According to DFT-r2SCAN, BeCdS2 [Pna21, No. 33] has an elastic constant (C44) of 32.6 GPa, an elastic constant (C55) of 27.6 GPa and an elastic constant (C66) of 36.5 GPa.

According to DFT-r2SCAN, Co3Fe13 [Amm2, No. 38] has a formation energy of -0.09 eV per atom.

At the DFT-r2SCAN level, CHf4In2P [P-3m1, No. 164] shows a states at Fermi level with spin-orbit coupling of 0.37 per eV per atom.

According to DFT-r2SCAN, GaMg3Pt4 [I4/mmm, No. 139] has an electrons per atom (filled shells, Pt 5d) of 9.3, a band centre from the Fermi level (filled shells, Pt 5d) of -3.61 eV, an electrons per atom (filled shells, Ga 4s) of 1.3, a band centre from the Fermi level (filled shells, Ga 4s) of -7.47 eV, an electrons per atom (filled shells, Ga 4p) of 2.6 and a band centre from the Fermi level (filled shells, Ga 4p) of -4.50 eV.